According to r2SCAN meta-GGA, the La_Hf-C_O complex in HfZrO4 (hafnium zirconium oxide) (Pc, monoclinic) (ordered alloy, ground-state structure in each charge state) (remark: the pair may not be bound; not checked against measurements) has a lowest principal value of the defect elastic dipole, q = -3, Fermi energy at the valence-band maximum (expansion positive) of 23.3 eV, a P_2 (principal elastic dipole components ordered P_1 ≤ P_2 ≤ P_3, positive = expansive), q = -3, E_F = E_VBM of 36.2 eV and a highest principal component of the elastic dipole tensor, P_max (charge state -3, Fermi level at the valence band maximum, positive for expansion of the host) of 43.0 eV.
According to PBEsol ΔSCF on r²SCAN+rVV10 geometries, a surface As atom (bonded to 3 Ga, and to Si of the adsorbate; 0.4 Å below the adsorbate-free surface's top heavy atom) beside reacted SiH2I2 (split into H2ISi (on As) and I (on Ga)) on bare GaAs(110) (coverage 0.74 per nm²) (remark: its lab check passed, but had no case like this; other products may be lower) has an arsenic 3d5/2 core-electron binding energy shift (ΔCEBE) from the same level in the substrate of 0.51 eV.
According to HSE06-D3(BJ)//r²SCAN+rVV10, the ligand transfer O* + MoF6 → O-MoF5* + F*, which hands F to a top Y atom (originally bonded to 5 O) on clean bixbyite Y2O3(111) (1.94 nm² surface cell) (remark: not checked against measurements; a higher saddle may lie on the way; its electronic state is in doubt; the barrier may be largely the molecule's release from another site) has a reverse activation barrier, E_a,rev of 0.59 eV.
According to PBEsol on HSE06 geometries, the point defect Os_Ga in wurtzite GaN (P6_3mc, hexagonal) (charge +2, spin 1/2, about Cs symmetry, nucleus: Os with 4 N at 1.88 to 1.96 Å, part of the defect and with the most spin) (remark: transition-metal guests' couplings missed their lab check; the orbital term is left out, and may be large; the isotropic part lacks core polarization) has a dipolar hyperfine coupling constant T of ¹⁸⁹Os (A_∥ = A_iso + 2T) of -66.7 MHz.